orthorhombic ScZr<sub>2</sub>N<sub>3</sub> (Immm) by r²SCAN → bulk modulus K 248 GPa
HoPt2Si (Pnma) by r²SCAN → bulk modulus K 163 GPa
Ru2TaSi (I4/mmm) by r²SCAN → bulk modulus K 275 GPa
La2RhPdAs2O2 (P-4m2) by r²SCAN → bulk modulus K 93 GPa